{"compound": "orthorhombic DyCo₂Ga", "space_group": "No. 51", "method": "DFT-r2SCAN", "remark": "4f moments left out; the magnetic order is undecided", "maximum local magnetic moment [μB]": 1.88, "J_s [T]": 0.00, "magnitude of the spin polarization at the Fermi level [%]": 0.00, "energy of the lowest non-ferromagnetic order relative to the ferromagnetic state [meV per magnetic atom]": -2}
{"compound": "triclinic cesium ditungstate (Cs₂W₂O₇)", "space_group": "No. 2", "method": "DFT-r2SCAN", "ρ [g/cm3]": 5.12, "signed distance to the hull of all other phases (positive above) [meV per atom]": 65, "cohesive energy per atom [eV/atom]": 5.69}
{"compound": "K2Nb3Se6", "space_group": "P63/mcm", "system": "(0001) surface", "method": "DFT-r2SCAN", "γ_surf [J m-2]": 0.3}
{"compound": "tetragonal NaSr₂Ni₄Al₂Si₂", "space_group": "No. 123", "method": "DFT-r2SCAN", "bulk modulus K [GPa]": 28}